When Co3GeAl2 (space group P4/mmm) is calculated with MACE-MPA-0 (machine-learned potential), the E_form is -0.44 eV per atom.

We ran TM on Mg5Pt3 (space group Cmmm) (remark: doubtful: it includes the strain energy of another functional's geometry) and found that its E_form is -0.57 eV per atom.

When TaNiSi (space group F-43m) is calculated with MACE-MPA-0 (machine-learned potential), the E_form is -0.36 eV per atom.

We ran PBEsol on NbWSbP (space group Imm2) and found that its E_form is -0.28 eV per atom.

We ran MACE-MPA-0 (machine-learned potential) on Y3CuAl3Sn2 (space group P-62m) and found that its E_form is -0.56 eV per atom.

When Ca2CdSeO6 (space group R-3) is calculated with LDA (remark: doubtful: it includes the strain energy of another functional's geometry), the E_form is -2.13 eV per atom.

We ran r2SCAN+rVV10 on ordered Cd0.2Hg0.8S0.6Te0.4 (space group R3m) and found that its E_form is -0.24 eV per atom.

We ran PBEsol on Au2AlBSe4 (space group I-4) and found that its E_form is -0.18 eV per atom.

We ran MACE-MPA-0 (machine-learned potential) on CaLaZnIn (space group F-43m) and found that its E_form is -0.42 eV per atom.

We ran optB88-vdW on ScIrZn2 (space group I4/mmm) (remark: doubtful: it includes the strain energy of another functional's geometry) and found that its E_form is -0.56 eV per atom.

When YZn2Ge (space group P4/mmm) is calculated with PBEsol, the E_form is -0.45 eV per atom.

We ran SG4 on Mg3TaN3 (space group Cmcm) (remark: doubtful: it includes the strain energy of another functional's geometry) and found that its E_form is -0.78 eV per atom.

We ran LDA on Sr2TiGaN (space group P4/mmm) and found that its E_form is -0.78 eV per atom.

When Mn3Rh (space group Pm-3m) is calculated with RPA@r2SCAN (remark: doubtful: a missing or small moment may come from starting with too little spin, or none), the E_form is -0.01 eV per atom.

We ran HSE06 on GdSnC (space group P4/nmm) (remark: doubtful: it relaxed to a cell whose proportions differ from the given one's by over 8%) and found that its E_form is 0.43 eV per atom.

When Hf2RhZn (space group Fm-3m) is calculated with optPBE-vdW, the E_form is -0.46 eV per atom.

When Sc2TeS (space group P63/mmc) is calculated with HSE06, the E_form is -1.73 eV per atom.

When MgLuZn (space group P-62m) is calculated with AM05 (remark: doubtful: it includes the strain energy of another functional's geometry), the E_form is -0.21 eV per atom.

We ran r2SCAN on Sn5ZnS3Se3 (space group R3) and found that its E_form is -0.30 eV per atom.

When KRb2Cu3As2 (space group R-3m) is calculated with PBEsol, the E_form is -0.23 eV per atom.

We ran HSE06 on V5Si (space group R-3m) and found that its E_form is -0.22 eV per atom.

When Nb2Al3 (space group Fdd2) is calculated with r2SCAN, the E_form is -0.38 eV per atom.

When Sr3GaO (space group Pm-3m) is calculated with SevenNet-l3i5 (machine-learned potential), the E_form is -1.27 eV per atom.

We ran HSE06 on BaAu2Sn2 (space group I4/mmm) and found that its E_form is -0.57 eV per atom.

When Li4SrAs2 (space group R-3m) is calculated with PBEsol, the E_form is -0.87 eV per atom.

We ran r2SCAN on ordered Mg0.25Cd0.75O (space group I4/mmm) and found that its E_form is -1.64 eV per atom.

We ran r2SCAN+rVV10+SOC on RbCu2VS4 (space group Ama2) and found that its E_form is -1.03 eV per atom.

When Ag2PbBr4 (space group C2/m) is calculated with rev-vdW-DF2 (remark: doubtful: it includes the strain energy of another functional's geometry), the E_form is -0.73 eV per atom.

We ran PBEsol on K3VO8 (space group I-42m) and found that its E_form is -1.37 eV per atom.

We ran PET-OMat-S+D3(BJ) (machine-learned potential) on ordered BeCd0.5Hg0.5Se2 (space group I-4) and found that its E_form is -0.54 eV per atom.

We ran MACE-MPA-0 (machine-learned potential) on SnPbC3Si3 (space group Pm) and found that its E_form is 0.45 eV per atom.

We ran HSE06 on LaZnGa (space group Ima2) (remark: doubtful: it includes the strain energy of another functional's geometry) and found that its E_form is -0.61 eV per atom.